Within DFT-PBEsol, CdCoOS (P4/nmm) is found to have a formation energy from the elements of -0.5 eV/atom.
Within DFT-HSE06, Sr2La2CoTe2O12 (R-3) is found to have a formation energy from the elements of -2.3 eV/atom.
Within DFT-HSE06, MgSnCoF6 (P312) is found to have a formation energy from the elements of -2.8 eV/atom.
LaIn2ScO6 (P1) was studied in DFT-HSE06, where its formation energy from the elements equals -2.6 eV/atom.
Ta3WMn2 (P4/mmm) was studied in DFT-r2SCAN, where its formation energy from the elements equals -0.1 eV/atom.
RbScHgF6 (P312) was studied in DFT-HSE06, where its formation energy from the elements equals -3.0 eV/atom.
Within DFT-r2SCAN, Ba2AgSbO6 (I4/m) is found to have a formation energy from the elements of -1.9 eV/atom.
InAl5Sb2As4 (Pm) was studied in DFT-PBEsol, where its formation energy from the elements equals -0.3 eV/atom.
Within PET-MAD-S 1.6 (machine-learned potential), Cu2HgSiSe2Te2 (Fmm2) is found to have a formation energy from the elements of -0.2 eV/atom.
A nanosheet of Hf2Pt3S7Se3 (Cm) (1 layer) was studied in r²SCAN+rVV10 (remark: doubtful: it includes the strain energy of another functional's geometry), where its formation energy from the elements equals -0.9 eV/atom.
Cs2Tl3Cl5 (C2/m) was studied in PET-OMat-S (machine-learned potential), where its formation energy from the elements equals -1.5 eV/atom.
PbCdSn2Se4 (Pmmm) was studied in DFT-PBEsol, where its formation energy from the elements equals -0.5 eV/atom.
Ru2Pt3 (R-3m) was studied in optB88-vdW (remark: doubtful: it includes the strain energy of another functional's geometry), where its formation energy from the elements equals 0.0 eV/atom.
Within DFT-HSE06, ordered In0.8Ga0.2Te0.6Se0.4 (R-3m) (remark: doubtful: it includes the strain energy of another functional's geometry) is found to have a formation energy from the elements of -0.4 eV/atom.
A nanosheet of PtTeSe4 (C2/m) (1 layer) was studied in rVV10, where its formation energy from the elements equals 0.0 eV/atom.
A nanosheet of TeAsI (P21/m) (1 layer) was studied in r²SCAN+rVV10+SOC (remark: doubtful: it includes the strain energy of another functional's geometry), where its formation energy from the elements equals -0.2 eV/atom.
Within DFT-PBEsol, Li2SnS2Se (Cmc21) is found to have a formation energy from the elements of -0.9 eV/atom.
Ni3CuAl2 (P4/mmm) was studied in r²SCAN+rVV10, where its formation energy from the elements equals -0.4 eV/atom.
Within DFT-PBEsol, LiCaAs (P4/nmm) is found to have a formation energy from the elements of -1.1 eV/atom.
Within r²SCAN+rVV10, a sheet of NbV3Te8 (R-3m) (1 layer) is found to have a formation energy from the elements of -0.4 eV/atom.
MgIrCoAl (F-43m) was studied in DFT-r2SCAN (remark: doubtful: it includes the strain energy of another functional's geometry), where its formation energy from the elements equals -0.5 eV/atom.
Bi3SbTe2 (C2/c) was studied in DFT-PBEsol, where its formation energy from the elements equals -0.1 eV/atom.
Within SevenNet-l3i5 (machine-learned potential), U4SbPN4 (Cmmm) is found to have a formation energy from the elements of -1.2 eV/atom.
Within r²SCAN+D3(BJ)-ATM, ordered Sn0.25Si0.25Ge0.5C (I212121) (remark: doubtful: it includes the strain energy of another functional's geometry) is found to have a formation energy from the elements of 0.3 eV/atom.